{"formula": "amorphous HfO2 with 6.7 OH per nm², then with OH replaced by Cl at 3.3 per nm²", "case": "recoil ejection of Hf from the surface, kick along the outward normal to the Hf atom, which has 5 Hf-O and 2 Hf-Cl bonds to the surface and lies 3.39 Å below the highest atom, 1.19 nm² cell at 0 K, one trajectory after a recoil of 15.57 eV, the departing fragment being the kicked atoms with any ligands that hung on them, less any that have broken away", "xc": "r2SCAN molecular dynamics", "remark": "may be off, as the trajectory didn't conserve energy well; a learned potential made the glass", "rise of the departing fragment (at 494.31 fs) [Å]": 6.50, "rise of the departing fragment (at 556.88 fs) [Å]": 7.01}